Computed values

We ran r²SCAN on Al2PN (R-3m) and found that its net magnetic moment μ is 0.00 Bohr magnetons per atom.